Relaxed structures from a DFT study of an ordered monolayer of the phosphonic acid C12H24F3O3P (R-PO(OH)2 → RPO3H* + ½ H2, R = 12,12,12-trifluorododecyl) on bare Rh(111)

They can include metastable forms, forms that only their symmetry keeps from distorting, and reference structures, such as a clean host or a free molecule. Many lattices were held, and may come from another functional. Learned potentials proposed many of the starting structures, and made any amorphous part.

A slab (24 C, 6 F, 46 H, 6 O, 2 P and 28 Rh atoms), relaxed in rev-vdW-DF2 with the first 14 atoms held:
112
Lattice="-6.6964 -6.9591 0 4.0178 -2.3197 0 0 0 42" pbc="T T F"
Rh -2.678 -7.732 1
Rh -4.018 -5.413 1
Rh -1.339 -5.413 1
Rh -2.679 -3.093 1
Rh 0 -3.093 1
Rh 2.679 -3.093 1
Rh 1.339 -0.773 1
Rh -5.357 -6.186 3.187
Rh -2.678 -6.186 3.187
Rh 0 -6.186 3.187
Rh -1.339 -3.866 3.187
Rh 1.339 -3.866 3.187
Rh 0 -1.546 3.187
Rh 2.679 -1.546 3.187
Rh -0.001 -4.643 5.336
Rh -1.336 -2.317 5.327
Rh -2.677 -9.274 5.367
Rh -4.02 -6.954 5.389
Rh -1.333 -6.953 5.406
Rh -2.68 -4.647 5.36
Rh 1.349 -2.314 5.368
Rh -2.672 -7.737 7.522
Rh -2.678 -3.085 7.472
Rh -0.009 -3.112 7.477
Rh 2.652 -3.126 7.529
Rh -4.013 -5.418 7.603
Rh -1.321 -5.397 7.578
Rh 1.339 -0.788 7.565
O 2.661 -3.493 9.591
O -3.82 -5.537 9.714
O -1.285 -4.971 9.692
O 1.213 -0.872 9.707
H -3.96 -7.937 10.165
O -2.994 -8.227 10.325
H 0.14 -5.366 10.313
P -0.164 -0.539 10.304
P -2.646 -4.868 10.431
O -2.995 -3.348 10.727
H -1.972 -6.628 11.83
H -0.107 -2.217 11.959
C -0.178 -1.116 12.013
C -2.366 -5.621 12.051
H -4.777 -7.707 12.392
H -0.502 -4.549 12.392
H 2.843 -3.2 12.431
H -3.347 -5.756 12.539
C -5.75 -7.489 12.87
H -5.838 -6.386 12.896
C -1.406 -4.836 12.959
H -1.888 -3.896 13.285
H -0.488 -6.59 13.822
C -0.969 -5.657 14.176
H 1.002 -2.182 14.267
C 0.961 -1.076 14.298
H 0.877 -4.581 14.506
H -3.613 -7.751 14.569
H -1.858 -5.974 14.754
H 0.011 -0.819 14.808
C -4.552 -7.504 15.105
H -4.598 -6.398 15.142
C 0.001 -4.916 15.097
H -0.481 -3.994 15.478
H -3.036 -4.355 15.884
C 0.484 -5.765 16.274
C -4.471 -8.055 16.527
H 2.251 -2.203 16.491
H -1.702 -2.346 16.631
H -2.334 -7.803 16.721
H -0.39 -6.123 16.853
H 1.303 -0.831 17.082
C -2.575 -2.71 17.211
C -3.249 -7.547 17.292
H -3.278 -6.441 17.338
H 0.946 -4.124 17.609
H -1.577 -4.473 17.971
C -2.081 -3.573 18.372
C -3.133 -8.114 18.705
H -0.253 -2.473 18.746
H 3.574 -2.261 18.655
H -5.004 -5.576 18.87
H -2.952 -3.946 18.947
H -4.038 -7.846 19.286
C -1.129 -2.839 19.318
C -1.891 -7.633 19.454
H -1.902 -6.527 19.518
H -1.63 -1.934 19.714
H -0.145 -4.607 20.09
C -0.65 -3.704 20.485
H -5.795 -7.009 20.791
C -1.784 -8.224 20.858
H 1.188 -2.627 20.876
H -3.656 -5.701 21.064
H -1.527 -4.073 21.053
H -2.692 -7.966 21.432
C 0.293 -2.962 21.433
C -4.569 -5.434 21.628
H -0.566 -6.654 21.711
H -0.201 -2.05 21.809
H 1.271 -4.725 22.276
C 0.717 -3.834 22.616
H -4.389 -7.155 22.951
C -4.511 -6.064 23.021
F 2.731 -2.596 23.003
F -2.171 -5.602 23.187
H -0.161 -4.194 23.177
H -5.44 -5.879 23.584
C 1.595 -3.117 23.608
C -3.378 -5.55 23.867
F -3.536 -4.245 24.237
F 0.965 -2.057 24.193
F 2.028 -3.934 24.602
F -3.208 -6.276 25.005

A slab (24 C, 6 F, 46 H, 6 O, 2 P and 28 Rh atoms), relaxed in rev-vdW-DF2 with the first 14 atoms held:
112
Lattice="-6.6964 -6.9591 0 4.0178 -2.3197 0 0 0 42" pbc="T T F"
Rh -2.678 -7.732 1
Rh -4.018 -5.413 1
Rh -1.339 -5.413 1
Rh -2.679 -3.093 1
Rh 0 -3.093 1
Rh 2.679 -3.093 1
Rh 1.339 -0.773 1
Rh -5.357 -6.186 3.187
Rh -2.678 -6.186 3.187
Rh 0 -6.186 3.187
Rh -1.339 -3.866 3.187
Rh 1.339 -3.866 3.187
Rh 0 -1.546 3.187
Rh 2.679 -1.546 3.187
Rh -4.018 -6.963 5.33
Rh -0.006 -0.007 5.34
Rh -1.336 -6.954 5.352
Rh -2.682 -4.642 5.381
Rh -0.006 -4.633 5.386
Rh -1.345 -2.319 5.379
Rh 1.335 -2.333 5.386
Rh -5.346 -7.722 7.484
Rh -2.69 -7.738 7.475
Rh -4.026 -5.432 7.519
Rh -2.678 -3.083 7.509
Rh -1.34 -5.412 7.569
Rh -0.003 -3.085 7.604
Rh 2.693 -3.062 7.591
O -4.381 -5.657 9.561
O -1.367 -5.587 9.702
O -0.215 -3.019 9.707
O 2.963 -2.888 9.741
H -2.271 -4.381 10.229
P -0.443 -6.652 10.321
H 1.957 -1.819 10.319
P -0.232 -1.677 10.442
O -3.001 -3.711 10.478
O 1.254 -1.165 10.671
H -2.075 -7.451 11.814
H -1.962 -2.26 11.932
C -1.073 -7.009 11.968
C -0.931 -1.906 12.097
H -4.453 -5.482 12.403
H -1.728 -4.985 12.374
H 2.587 -2.149 12.499
H -0.37 -2.738 12.563
C -1.148 -5.78 12.875
H -0.133 -5.369 13.031
C 3.101 -2.986 13.004
H 0.125 -0.339 13.178
H -2.792 -6.539 14.054
C -1.794 -6.087 14.224
H 1.398 -3.665 14.157
C 2.411 -3.255 14.347
H -2.531 -4.083 14.539
H 1.732 -1.228 14.677
H -1.2 -6.854 14.761
H -1.06 -1.727 14.895
C -1.945 -4.843 15.093
C 2.285 -2.013 15.231
H -0.948 -4.388 15.263
H -3.405 -8.553 15.425
H -3.603 -5.59 16.26
C -2.617 -5.115 16.435
H 0.589 -2.733 16.371
C 1.582 -2.28 16.565
H 0.617 -5.438 16.698
H -5.869 -7.231 16.854
H -2.021 -5.856 17.006
H 2.153 -3.039 17.135
C -2.807 -3.855 17.275
H -1.823 -3.376 17.449
C 1.404 -1.028 17.424
H -4.302 -7.53 17.615
H -0.452 -6.922 18.436
C -3.49 -4.118 18.614
H -0.282 -1.757 18.576
C 0.707 -1.291 18.761
H -0.282 -4.448 18.87
H -2.742 -8.563 19.03
H -2.893 -4.85 19.195
H 1.288 -2.036 19.337
C 0.323 -5.175 19.447
C -6.174 -6.988 19.606
H 1.302 -4.683 19.616
H -5.185 -6.523 19.785
H -1.324 -5.938 20.623
C -0.346 -5.447 20.792
H 2.863 -3.064 20.781
C -0.162 -0.283 20.949
H -1.213 -3.485 21.088
H -3.585 -7.546 21.213
H 0.262 -6.172 21.365
H 0.421 -1.028 21.524
C -0.547 -4.183 21.626
H 0.421 -3.668 21.748
C -2.998 -8.289 21.784
H -2.004 -7.846 21.958
H -2.144 -4.943 22.903
C -1.137 -4.507 22.999
H 1.98 -1.946 22.982
C -3.682 -8.558 23.126
F -2.025 -2.314 23.289
F -4.209 -6.229 23.353
H -0.517 -5.241 23.539
H 3.54 -2.386 23.692
C -1.269 -3.304 23.889
C -3.738 -7.35 24.023
F -0.064 -2.72 24.184
F -2.513 -7.002 24.516
F -4.564 -7.535 25.087
F -1.875 -3.592 25.071

A slab (24 C, 6 F, 46 H, 6 O, 2 P and 28 Rh atoms), relaxed in rev-vdW-DF2 with the first 14 atoms held:
112
Lattice="-6.6964 -6.9591 0 4.0178 -2.3197 0 0 0 42" pbc="T T F"
Rh -2.678 -7.732 1
Rh -4.018 -5.413 1
Rh -1.339 -5.413 1
Rh -2.679 -3.093 1
Rh 0 -3.093 1
Rh 2.679 -3.093 1
Rh 1.339 -0.773 1
Rh -5.357 -6.186 3.187
Rh -2.678 -6.186 3.187
Rh 0 -6.186 3.187
Rh -1.339 -3.866 3.187
Rh 1.339 -3.866 3.187
Rh 0 -1.546 3.187
Rh 2.679 -1.546 3.187
Rh -4.018 -6.955 5.34
Rh 4.012 -2.324 5.345
Rh -1.329 -6.958 5.361
Rh -2.673 -4.638 5.365
Rh -0.002 -4.636 5.383
Rh -1.338 -2.313 5.396
Rh 1.334 -2.325 5.362
Rh -2.687 -7.755 7.479
Rh -5.357 -7.722 7.492
Rh -4.037 -5.443 7.538
Rh -1.325 -5.438 7.54
Rh -2.678 -3.095 7.518
Rh -0.004 -3.101 7.59
Rh 2.683 -3.079 7.588
O -1.384 -5.694 9.597
O -3.972 -5.587 9.608
O 0.053 -3.156 9.764
O 2.616 -2.822 9.763
H -1.527 -3.325 10.186
P -2.659 -5.167 10.256
O -2.504 -3.562 10.338
H 0.116 -0.67 10.252
P 1.272 -2.512 10.444
O 1.063 -0.937 10.515
H -2.716 -6.886 11.852
C -2.714 -5.785 11.948
H 1.462 -4.195 12.082
H -0.594 -5.493 12.244
C 1.392 -3.095 12.154
H -3.684 -5.495 12.389
H 3.511 -2.659 12.402
H 0.43 -2.865 12.649
C -1.535 -5.309 12.794
H -1.602 -4.213 12.932
C 2.568 -2.517 12.959
H 2.438 -1.426 13.075
H -1.394 -7.086 14.015
C -1.475 -5.991 14.158
H -1.228 -1.953 14.207
C 2.702 -3.175 14.337
H 0.64 -5.661 14.443
H 0.81 -0.494 14.558
H -2.426 -5.825 14.704
H 1.773 -3.017 14.918
C -0.303 -5.501 15.002
H -0.386 -4.405 15.144
C -0.118 -0.351 15.147
H -2.891 -8.538 15.302
H -4.133 -4.959 16.216
H 0.113 -2.14 16.349
C -0.201 -6.184 16.362
C 0.029 -1.046 16.504
H -2.099 -3.529 16.614
H -4.54 -7.653 16.727
H -1.141 -6.027 16.93
H 3.122 -3.218 17.094
C -3.034 -3.372 17.188
C -5.467 -7.518 17.319
H 0.902 -4.596 17.333
H -5.559 -6.428 17.489
H -2.835 -5.154 18.394
C -2.913 -4.06 18.545
H 1.47 -2.359 18.504
C 1.381 -1.266 18.668
H -0.786 -3.75 18.78
H -3.189 -7.869 18.889
H 0.175 -6.22 19.126
H 0.456 -1.126 19.26
C -1.714 -3.578 19.359
C -4.116 -7.737 19.483
H -1.782 -2.481 19.5
H -4.212 -6.647 19.654
H -1.543 -5.356 20.579
C -1.601 -4.259 20.72
H 2.824 -2.576 20.673
C -3.964 -8.443 20.831
H 0.536 -4.034 20.974
H -1.84 -8.077 21.052
H -2.524 -4.077 21.303
H 1.808 -1.345 21.423
C -0.39 -3.786 21.522
C -2.767 -7.936 21.638
H -0.418 -2.687 21.611
H -2.878 -6.852 21.806
H -0.234 -5.51 22.847
H 0.263 -0.442 22.847
C -0.352 -4.418 22.913
C -2.633 -8.651 22.985
F 1.998 -4.083 23.13
F -4.376 -5.591 23.158
H -1.284 -4.226 23.467
H -3.566 -8.585 23.567
C 0.78 -3.911 23.761
C -1.544 -8.085 23.858
F 0.69 -2.569 24.03
F -1.861 -6.858 24.367
F -5.27 -6.577 24.911
F 0.87 -4.554 24.955

A slab (24 C, 6 F, 46 H, 6 O, 2 P and 28 Rh atoms), relaxed in rev-vdW-DF2 with the first 14 atoms held:
112
Lattice="-6.6964 -6.9591 0 4.0178 -2.3197 0 0 0 42" pbc="T T F"
Rh -2.678 -7.732 1
Rh -4.018 -5.413 1
Rh -1.339 -5.413 1
Rh -2.679 -3.093 1
Rh 0 -3.093 1
Rh 2.679 -3.093 1
Rh 1.339 -0.773 1
Rh -5.357 -6.186 3.187
Rh -2.678 -6.186 3.187
Rh 0 -6.186 3.187
Rh -1.339 -3.866 3.187
Rh 1.339 -3.866 3.187
Rh 0 -1.546 3.187
Rh 2.679 -1.546 3.187
Rh -2.679 -9.277 5.346
Rh -4.005 -6.96 5.347
Rh -1.333 -6.952 5.359
Rh -2.672 -4.627 5.38
Rh -0.001 -4.637 5.407
Rh -1.34 -2.323 5.365
Rh 1.333 -2.328 5.35
Rh -5.349 -7.72 7.468
Rh -4.026 -5.434 7.504
Rh 2.672 -3.058 7.509
Rh -2.686 -7.746 7.562
Rh -1.354 -5.417 7.573
Rh -2.695 -3.092 7.571
Rh 0.007 -3.077 7.556
O -1.518 -5.529 9.688
O -2.587 -2.951 9.74
O 2.65 -3.043 9.737
O 0.01 -2.881 9.677
O -2.534 -7.938 9.786
H 3.374 -2.358 9.95
H -3.38 -4.517 10.107
O -4.094 -5.218 10.237
P -1.287 -2.284 10.191
P -1.546 -6.904 10.342
H 0.407 -0.751 11.86
C -1.253 -2.178 11.989
C -1.871 -6.679 12.11
H -2.82 -6.12 12.167
H -0.379 -5.106 12.201
H 1.867 -3.915 12.258
H -1.397 -3.19 12.402
H -2.051 -7.671 12.559
H 0.816 -2.272 12.634
C 0.016 -1.517 12.555
C -0.736 -5.941 12.833
H -3.891 -4.304 12.942
H 3.1 -2.325 13.765
C -0.25 -0.874 13.917
H -5.036 -6.794 14.002
H -1.93 -4.641 14.083
C -1.142 -5.409 14.21
H 0.586 -4.109 14.347
H -0.815 -1.581 14.554
C -5.696 -7.383 14.672
H -1.606 -6.22 14.803
C 0.029 -4.815 14.994
H 1.587 -1.312 14.972
H 0.743 -5.625 15.243
H -2.553 -7.958 15.596
C -6.038 -6.556 15.91
H -0.978 -3.199 16.018
H -4.077 -5.661 16.14
C -0.378 -4.09 16.278
H 1.552 -3.135 16.494
H -0.065 -0.161 16.533
C -4.831 -6.179 16.767
H -1.044 -4.739 16.879
H -4.341 -7.101 17.135
C 0.818 -3.667 17.132
H 1.339 -4.571 17.503
H -1.626 -6.667 17.579
H -0.001 -1.834 17.936
C -1.183 -7.609 17.954
H -3.202 -4.527 18.282
C 0.446 -2.773 18.313
H -1.984 -8.1 18.542
H 2.45 -2.01 18.621
C -4.025 -4.972 18.876
H -0.348 -3.263 18.913
C 1.629 -2.446 19.224
H -3.622 -5.915 19.294
H -0.733 -5.386 19.593
H 2.034 -3.385 19.651
H -5.764 -7.483 19.935
C -0.377 -6.345 20.018
H -2.365 -3.388 20.412
C 1.263 -1.491 20.359
H -1.234 -6.76 20.581
H -3.428 -7.767 20.814
H 0.392 -1.893 20.906
C -3.237 -3.761 20.982
C -4.288 -8.217 21.344
H -2.924 -4.709 21.453
H 0.173 -4.084 21.618
H 2.752 -2.227 21.74
C 0.406 -5.065 22.063
H -4.982 -6.306 22.153
C -4.708 -7.315 22.505
F -1.326 -2.157 22.476
H -0.485 -5.387 22.625
F -2.447 -6.681 22.969
H 1.111 -0.769 23.029
C 1.494 -4.841 23.08
C -3.627 -7.144 23.54
F -2.249 -3.639 23.809
F 1.19 -3.842 23.951
F -3.308 -8.319 24.158
F -3.965 -6.252 24.504

A slab (12 C, 3 F, 23 H, 3 O, 1 P and 16 Rh atoms), relaxed in rev-vdW-DF2 with the first 8 atoms held:
58
Lattice="-2.6785 -4.6394 0 4.0178 -2.3197 0 0 0 42" pbc="T T F"
Rh 1.339 -5.413 1
Rh 0 -3.093 1
Rh 2.679 -3.093 1
Rh 1.339 -0.773 1
Rh -1.339 -3.866 3.187
Rh 1.339 -3.866 3.187
Rh 0 -1.547 3.187
Rh 2.679 -1.547 3.187
Rh 0 -4.646 5.351
Rh -1.335 -2.324 5.352
Rh 1.346 -2.322 5.366
Rh 0.005 -0.016 5.382
Rh 1.353 -5.411 7.49
Rh 0 -3.103 7.506
Rh 2.685 -3.109 7.549
Rh -1.321 -5.393 7.563
O -1.041 -5.376 9.666
O 2.533 -3.173 9.683
H -0.568 -1.988 10.186
P 1.619 -2.11 10.334
O 0.142 -2.704 10.375
H 1.56 -6.194 11.51
C 2.162 -1.978 12.044
H 0.64 -4.795 12.082
C 0.809 -5.872 12.257
H 2.241 -3.02 12.404
H 1.351 -1.505 12.623
H -0.717 -2.976 13.281
C 1.337 -6.124 13.673
H 0.27 -0.232 13.771
H 2.204 -4.204 14.149
C -1.488 -2.94 14.077
H 0.518 -5.968 14.403
H 1.007 -2.325 15.115
H -0.474 -4.388 15.324
C -0.872 -3.36 15.412
C 0.234 -2.427 15.903
H -0.182 -1.411 16.052
H -1.669 -3.414 16.181
H 1.346 -3.9 17.032
H 2.735 -1.786 16.961
C 0.893 -2.903 17.197
C 1.957 -1.947 17.735
H 1.501 -0.953 17.914
H 0.115 -3.051 17.972
H 3.085 -3.431 18.837
H 1.786 -5.973 18.864
C 2.61 -2.449 19.022
C 0.967 -6.119 19.593
H 0.507 -5.128 19.746
H 1.827 -2.635 19.78
F -0.443 -3.055 20.688
H 0.722 -0.627 20.788
C -2.474 -4.302 20.92
C -1.491 -3.349 21.544
H 3.423 -2.147 21.661
F 1.963 -4.465 21.869
F -0.933 -3.851 22.68

A slab (12 C, 3 F, 23 H, 3 O, 1 P and 16 Rh atoms), relaxed in rev-vdW-DF2 with the first 8 atoms held:
58
Lattice="-2.6785 -4.6394 0 4.0178 -2.3197 0 0 0 42" pbc="T T F"
Rh 1.339 -5.413 1
Rh 0 -3.093 1
Rh 2.679 -3.093 1
Rh 1.339 -0.773 1
Rh -1.339 -3.866 3.187
Rh 1.339 -3.866 3.187
Rh 0 -1.547 3.187
Rh 2.679 -1.547 3.187
Rh -2.677 -4.639 5.362
Rh 0.016 -4.638 5.374
Rh -1.337 -2.323 5.367
Rh 1.344 -2.321 5.352
Rh 0.014 -3.098 7.523
Rh 2.691 -3.082 7.535
Rh 1.348 -0.778 7.479
Rh 1.33 -5.438 7.574
O 1.478 -5.588 9.738
O 0.024 -2.879 9.676
O 2.493 -3.234 9.933
H 1.493 -2.983 9.949
P -1.345 -2.482 10.251
H 0.773 -1.668 11.882
C -1.176 -2.621 12.045
H -0.93 -3.68 12.24
H 1.863 -4.743 12.517
H 3.553 -2.973 12.618
C -0.079 -1.689 12.588
H -0.355 -5.716 13.698
H 0.841 -3.134 13.908
C 0.443 -2.102 13.965
C 1.538 -1.167 14.477
H -1.557 -4.788 14.607
H -0.39 -2.14 14.695
H 1.351 -5.169 15.487
H 2.622 -2.632 15.642
C 2.187 -1.624 15.782
C 0.592 -5.308 16.283
H 0.149 -4.307 16.454
H 1.409 -1.739 16.563
H -0.91 -2.331 17.299
H -2.275 -4.456 17.38
C 1.28 -5.786 17.56
C 2.341 -4.817 18.082
H 0.52 -5.949 18.348
H 1.877 -3.828 18.263
H -0.524 -3.968 19.176
H 0.842 -1.862 19.188
C -1.005 -2.989 19.364
C 0.029 -2.01 19.923
H -1.777 -3.18 20.13
H -0.437 -1.021 20.074
F -0.041 -5.885 21.011
H 1.14 -3.467 21.112
C 0.615 -2.506 21.247
C 1.594 -1.549 21.869
H -0.18 -2.678 21.991
F -1.654 -4.989 22.202
F 2.16 -2.05 23.001

A slab (12 C, 3 F, 23 H, 3 O, 1 P and 16 Rh atoms), relaxed in rev-vdW-DF2 with the first 8 atoms held:
58
Lattice="-2.6785 -4.6394 0 4.0178 -2.3197 0 0 0 42" pbc="T T F"
Rh 1.339 -5.413 1
Rh 0 -3.093 1
Rh 2.679 -3.093 1
Rh 1.339 -0.773 1
Rh -1.339 -3.866 3.187
Rh 1.339 -3.866 3.187
Rh 0 -1.547 3.187
Rh 2.679 -1.547 3.187
Rh 0.001 -4.64 5.351
Rh -1.332 -2.316 5.384
Rh 1.341 -2.328 5.366
Rh 0 -0.004 5.356
Rh 1.338 -5.431 7.513
Rh -0.002 -3.113 7.549
Rh 1.341 -0.774 7.486
Rh 2.693 -3.082 7.563
O 0.031 -3.273 9.689
O 2.594 -2.859 9.673
H -1.425 -3.077 10.165
O 1.613 -5.143 10.324
P 1.407 -3.562 10.327
H 0.639 -1.034 11.568
H -0.373 -5.817 12.147
C 1.268 -3.069 12.055
C 1.279 -1.555 12.307
H 0.321 -3.515 12.408
H 2.079 -3.566 12.616
H -2.123 -3.76 13.364
C 0.794 -1.243 13.727
H -0.272 -1.527 13.813
C -1.715 -4.425 14.152
H -0.635 -4.192 14.228
H 1.327 -1.893 14.449
H 1.595 -4.282 15.193
H 3.218 -1.951 15.396
C 1.63 -6.426 15.488
C 1.889 -5.003 15.982
H -1.041 -2.539 16.133
H -2.042 -4.827 16.256
H 1.201 -2.513 17.03
H 0.057 -4.77 17.108
C 1.147 -4.666 17.275
C 1.446 -3.264 17.807
H 2.534 -3.165 17.988
H 1.404 -5.411 18.053
H -0.405 -3.01 18.901
H 0.747 -0.778 18.936
C 0.682 -2.943 19.092
C 1.015 -1.565 19.666
H 2.104 -1.481 19.827
H 0.9 -3.716 19.85
F 1.718 -5.886 20.78
H 3.209 -3.645 20.845
C 0.284 -1.312 20.987
C -2.045 -4.634 21.624
H 0.52 -2.096 21.725
F -0.721 -4.54 21.955
F 1.26 -6.725 22.761

A slab (12 C, 3 F, 23 H, 3 O, 1 P and 16 Rh atoms), relaxed in rev-vdW-DF2 with the first 8 atoms held:
58
Lattice="2.6785 4.6394 0 -5.3571 0 0 0 0 42" pbc="T T F"
Rh -2.679 1.546 1
Rh 0 1.546 1
Rh -1.339 3.866 1
Rh 1.339 3.866 1
Rh -4.018 0.773 3.187
Rh -1.339 0.773 3.187
Rh -2.679 3.093 3.187
Rh 0 3.093 3.187
Rh -0.001 0.001 5.369
Rh -1.335 2.32 5.365
Rh 1.339 2.333 5.365
Rh -0.01 4.637 5.377
Rh -2.679 1.548 7.487
Rh 0.016 1.551 7.524
Rh -1.338 3.854 7.573
Rh 1.322 3.873 7.567
O -1.506 3.735 9.746
O 1.268 4.083 9.708
O 0.231 1.435 9.93
H -0.477 2.123 10.08
P -2.733 4.501 10.254
H -2.746 2.194 11.797
C -2.717 4.362 12.054
H -1.691 4.635 12.356
H -0.715 0.48 12.488
C -3.066 2.945 12.545
H 1.192 2.84 12.613
H -2.629 0.487 13.687
H -1.306 2.68 13.758
C -2.406 2.631 13.889
C -2.779 1.265 14.462
H -2.653 3.42 14.625
H -3.862 1.244 14.701
H -0.892 0.89 15.44
H 0.417 3.393 15.499
C -1.969 0.889 15.702
C 0.334 4.168 16.286
H -2.089 1.671 16.477
H -0.734 4.178 16.584
H -3.1 3.75 17.186
H 0.897 1.626 17.309
C 1.19 3.766 17.486
C 0.806 2.413 18.083
H 1.112 4.546 18.27
H -0.263 2.433 18.371
H -2.644 2.002 19.032
H -1.261 4.521 19.232
C -3.716 2.04 19.307
C -4.136 0.711 19.935
H 0.132 0.725 20.112
H 1.552 2.841 20.063
H -2.326 0.382 21.126
F -0.964 2.711 21.129
C -3.418 0.451 21.262
C -1.18 3.818 21.931
H -3.605 1.27 21.976
F -2.522 3.814 22.223
F -0.518 3.582 23.095

A slab (12 C, 3 F, 23 H, 3 O, 1 P and 20 Rh atoms), relaxed in rev-vdW-DF2 with the first 10 atoms held:
62
Lattice="-5.3571 -4.6394 0 4.0178 -2.3197 0 0 0 42" pbc="T T F"
Rh -1.339 -5.413 1
Rh -2.679 -3.093 1
Rh 0 -3.093 1
Rh 2.679 -3.093 1
Rh 1.339 -0.773 1
Rh -4.018 -3.866 3.187
Rh -1.339 -3.866 3.187
Rh 1.339 -3.866 3.187
Rh 0 -1.547 3.187
Rh 2.679 -1.547 3.187
Rh -1.343 -2.322 5.339
Rh -2.68 -4.655 5.393
Rh -5.352 -4.637 5.37
Rh -0.005 -4.646 5.351
Rh 1.342 -2.315 5.358
Rh -2.659 -3.071 7.504
Rh 0.004 -3.089 7.502
Rh 2.67 -3.114 7.514
Rh -1.327 -5.388 7.575
Rh 1.343 -0.789 7.58
O -1.017 -5.348 9.663
O 1.193 -0.834 9.715
H 2.161 -1.931 10.291
P -5.023 -4.378 10.39
O 2.871 -2.618 10.558
H -2.281 -3.939 11.353
H 0.918 -4.724 11.627
C -4.341 -4.138 12.038
C -2.981 -3.423 12.036
H -4.26 -5.142 12.493
H -1.065 -5.895 12.634
H -0.325 -3.084 12.858
H -1.199 -1.581 13.165
C -2.393 -3.36 13.447
C -1.063 -2.614 13.538
H -2.263 -4.389 13.836
H -3.125 -2.878 14.126
H 1.564 -2.261 14.436
H 0.66 -0.78 14.786
C -0.511 -2.589 14.965
C 0.805 -1.826 15.117
H -0.372 -3.629 15.321
H -1.268 -2.141 15.64
H -1.933 -6.131 16.058
H -2.854 -4.652 16.359
C 1.34 -1.829 16.549
C -2.711 -5.691 16.715
H 1.489 -2.873 16.886
H 0.573 -1.403 17.225
H -0.109 -5.341 17.708
H -1.04 -3.851 17.946
C -2.205 -5.666 18.157
C -0.904 -4.879 18.322
H 3.294 -2.062 18.519
H -2.985 -5.227 18.807
F -2.21 -2.038 19.18
C -0.457 -4.837 19.785
F 0.559 -2.665 19.806
C 0.774 -4 20.017
H -0.234 -5.851 20.156
H -1.249 -4.42 20.429
F 1.249 -4.126 21.293

A slab (12 C, 3 F, 23 H, 3 O, 1 P and 20 Rh atoms), relaxed in rev-vdW-DF2 with the first 10 atoms held:
62
Lattice="-5.3571 -4.6394 0 4.0178 -2.3197 0 0 0 42" pbc="T T F"
Rh -1.339 -5.413 1
Rh -2.679 -3.093 1
Rh 0 -3.093 1
Rh 2.679 -3.093 1
Rh 1.339 -0.773 1
Rh -4.018 -3.866 3.187
Rh -1.339 -3.866 3.187
Rh 1.339 -3.866 3.187
Rh 0 -1.547 3.187
Rh 2.679 -1.547 3.187
Rh -1.344 -6.954 5.345
Rh -2.677 -4.639 5.355
Rh 0.004 -4.635 5.387
Rh -1.344 -2.327 5.368
Rh 1.327 -2.328 5.353
Rh -1.346 -5.441 7.54
Rh -2.678 -3.1 7.541
Rh 2.683 -3.081 7.498
Rh 1.334 -0.79 7.488
Rh 0.018 -3.065 7.603
O -2.701 -3.341 9.699
O -1.164 -5.332 9.838
O -0.138 -2.964 9.811
H -0.168 -5.593 9.906
P -1.341 -3.771 10.267
H -2.828 -5.564 11.643
C -1.519 -3.879 12.062
C -2.726 -4.777 12.412
H -0.579 -4.311 12.45
H -3.657 -4.183 12.356
H -1.603 -2.862 12.484
H 1.667 -2.576 13.107
C -2.627 -5.463 13.775
H -1.641 -5.963 13.857
H 0.636 -1.376 13.892
C 1.627 -1.868 13.96
H -2.659 -4.718 14.594
H 0.734 -4.441 14.567
H -0.351 -3.269 15.329
C 1.722 -2.646 15.271
C 0.653 -3.731 15.416
H 2.725 -3.11 15.351
H -4.349 -3.956 16.124
H 1.648 -1.944 16.125
C 0.751 -4.495 16.736
H -2.283 -2.68 16.797
C -0.361 -5.526 16.939
H -1.344 -5.022 16.85
H 0.73 -3.776 17.575
H 0 -1.088 17.743
C -4.298 -3.912 18.293
H -3.315 -4.414 18.39
H 2.978 -2.126 18.381
C -0.057 -0.295 18.511
H -0.311 -5.475 19.098
F -1.021 -2.976 19.243
C 0.025 -0.923 19.905
F 1.714 -3.747 20.118
H 0.997 -1.418 20.055
C -1.036 -1.958 20.167
H -0.077 -0.154 20.689
F -0.905 -2.54 21.393

A slab (12 C, 3 F, 23 H, 3 O, 1 P and 20 Rh atoms), relaxed in rev-vdW-DF2 with the first 10 atoms held:
62
Lattice="-5.3571 -4.6394 0 4.0178 -2.3197 0 0 0 42" pbc="T T F"
Rh -1.339 -5.413 1
Rh -2.679 -3.093 1
Rh 0 -3.093 1
Rh 2.679 -3.093 1
Rh 1.339 -0.773 1
Rh -4.018 -3.866 3.187
Rh -1.339 -3.866 3.187
Rh 1.339 -3.866 3.187
Rh 0 -1.547 3.187
Rh 2.679 -1.547 3.187
Rh -1.346 -2.32 5.338
Rh -1.337 -6.954 5.372
Rh -2.686 -4.652 5.392
Rh -0.009 -4.643 5.354
Rh 1.34 -2.314 5.356
Rh -2.661 -3.067 7.512
Rh 0.001 -3.088 7.501
Rh 2.664 -3.106 7.506
Rh -1.331 -5.391 7.58
Rh 1.33 -0.787 7.577
O -1.191 -5.367 9.717
O 1.013 -0.857 9.66
H -2.175 -4.281 10.313
P -4.367 -4.152 10.399
O -2.885 -3.606 10.604
H 2.246 -2.267 11.306
H -0.971 -1.488 11.6
C -1.064 -6.719 12.031
C 2.929 -2.787 12.003
H -1.149 -5.716 12.487
H -4.353 -4.965 12.639
H 0.253 -3.092 12.777
H 1.103 -4.603 13.112
C 2.314 -2.838 13.402
C 0.972 -3.566 13.475
H 2.189 -1.805 13.784
H -0.991 -1.006 14.098
H -1.677 -3.867 14.325
H -0.808 -5.36 14.71
C 0.394 -3.571 14.891
C -0.939 -4.307 15.026
H 0.268 -2.526 15.237
H 1.13 -4.028 15.583
H -3.581 -4.575 15.93
H -2.698 -6.071 16.254
C -1.498 -4.279 16.448
C -2.823 -5.027 16.6
H -1.629 -3.23 16.775
H -0.751 -4.715 17.141
H -0.092 -0.67 17.566
H 0.804 -2.181 17.802
C -3.351 -5.033 18.034
C 0.687 -1.153 18.183
H -3.475 -3.993 18.391
H -2.59 -5.487 18.697
F 1.979 -3.968 19.017
F -0.809 -3.358 19.634
C 0.227 -1.197 19.642
C -1.013 -2.023 19.857
H 0.014 -0.183 20.019
H 1.009 -1.628 20.29
F -1.496 -1.905 21.131
